crystal & symmetry & theory & result \\
\hline
Hf2TiPt9 & P4/mmm & DFT (r2SCAN) & unscreened plasma energy of free electrons 1.97 eV; least unscreened plasma energy over polarisations 1.74 eV; sunlight absorbed by an opaque piece 43 %; daylight through a 10 nm film 11 %; width of hyperbolic range 0.00 eV; mean interband ε2 from 800 to 2500 nm 20 \\
LaInSnBi & Pmmm & r²SCAN+rVV10 & unscreened plasma energy of free electrons 6.60 eV; least unscreened plasma energy over polarisations 5.34 eV; lowest plasmon 12.47 eV; plasmonic quality −ε1/ε2 at 633 nm 0.74; sunlight absorbed by an opaque piece 26 %; daylight through a 10 nm film 25 % \\
Sc2MgRh3 & P-3m1 & DFT (r2SCAN) & unscreened plasma energy of free electrons 5.00 eV; least unscreened plasma energy over polarisations 4.94 eV; lowest plasmon 10.42 eV; plasmonic quality −ε1/ε2 at 633 nm 0.50; sunlight absorbed by an opaque piece 39 %; daylight through a 10 nm film 37 % \\
LaTaRu & P4/nmm & DFT (r2SCAN) & unscreened plasma energy of free electrons 4.45 eV; lowest plasmon 12.84 eV; sunlight absorbed by an opaque piece 44 %; daylight through a 10 nm film 20 %; width of hyperbolic range 0.00 eV; mean interband ε2 from 800 to 2500 nm 25 \\
CrRuRhSi & F-43m & DFT (r2SCAN) & unscreened plasma energy of free electrons 1.51 eV; lowest plasmon 19.92 eV; sunlight absorbed by an opaque piece 47 %; daylight through a 10 nm film 16 %; mean interband ε2 from 800 to 2500 nm 21 \\
BaAg4Sb3 & P4/mmm & r²SCAN+rVV10 & unscreened plasma energy of free electrons 3.61 eV; lowest plasmon 11.46 eV; sunlight absorbed by an opaque piece 54 %; daylight through a 10 nm film 31 %; width of hyperbolic range 0.00 eV; mean interband ε2 from 800 to 2500 nm 12 \\
La2Cu3AuAl4 & P-4m2 & DFT (r2SCAN) & unscreened plasma energy of free electrons 4.66 eV; least unscreened plasma energy over polarisations 3.77 eV; lowest plasmon 12.93 eV; plasmonic quality −ε1/ε2 at 633 nm 0.16; sunlight absorbed by an opaque piece 38 %; daylight through a 10 nm film 30 % \\
dimolybdenum carbide & P-31m & DFT (r2SCAN) & unscreened plasma energy of free electrons 4.69 eV; sunlight absorbed by an opaque piece 38 %; daylight through a 10 nm film 18 %; width of hyperbolic range 0.00 eV; mean interband ε2 from 800 to 2500 nm 48 \\
Lu7Te & Cmcm & DFT (r2SCAN) & unscreened plasma energy of free electrons 2.03 eV; least unscreened plasma energy over polarisations 1.23 eV; lowest plasmon 14.06 eV; sunlight absorbed by an opaque piece 48 %; daylight through a 10 nm film 28 %; width of hyperbolic range 0.00 eV \\
Y2Ni3AgSn4 & P-4m2 & DFT (r2SCAN) & unscreened plasma energy of free electrons 4.80 eV; least unscreened plasma energy over polarisations 4.39 eV; lowest plasmon 14.24 eV; sunlight absorbed by an opaque piece 44 %; daylight through a 10 nm film 32 %; width of hyperbolic range 0.00 eV \\
Mg3Zn2Ga4 & C2/m & DFT (r2SCAN) & unscreened plasma energy of free electrons 6.27 eV; least unscreened plasma energy over polarisations 5.63 eV; lowest plasmon 13.24 eV; plasmonic quality −ε1/ε2 at 633 nm 0.14; sunlight absorbed by an opaque piece 29 %; daylight through a 10 nm film 8 % \\
VNiIr2 & P4/mmm & DFT (r2SCAN) & unscreened plasma energy of free electrons 4.92 eV; least unscreened plasma energy over polarisations 4.69 eV; plasmonic quality −ε1/ε2 at 633 nm 0.08; sunlight absorbed by an opaque piece 31 %; daylight through a 10 nm film 7 %; width of hyperbolic range 0.00 eV \\